First-principles data

In4 Ni3 Pd1 Sr4 (space group #6), biaxially strained by -2% in the (010) plane by DFT-r2SCAN (remark: doubtful) -> strain energy per atom 4.968 meV atom⁻¹